Computed values

1. Ga2CuPd3(110) surface in P4/mmm, tetragonal, 4.4 Å film: TM (remark: doubtful) E_vac − EF 4.74 eV